{"compound": "NaFeF₃ (sodium iron trifluoride)", "space_group": "#63", "system": "(110) facet, 12.1 Å thick", "method": "r²SCAN+rVV10", "remark": "doubtful: differences from other cells or methods may come from unequal k-meshes, smearings or other settings", "max. atomic spin moment ms [μ_B]": 3.473}